Computed values

Within WC, a (110)-oriented surface of B3 beryllium sulphide (d_slab = 10.3 Å) is found to have an ionization potential of 6.47 eV.
Within PBE, the neutral Va(As) defect in ordered InP₀.₅As₀.₅ (P4̄m2) (supercell of 32 atoms) is found to have a mean outward NN displacement Δr around the defect of -0.303 Å and a greatest distance moved by any host atom of 0.416 Å.
The (010) surface of TiW4 (Fmmm) (9.0 Å film) was studied in PET-MAD-S 1.6 (machine-learned potential), where its E_surf equals 3.24 J m⁻².
Within r2SCAN, a slab model of the (010) surface of titanium digermanide (TiGe₂) (approximately 11 Å thick) is found to have a computed band-gap energy of 0.00 eV.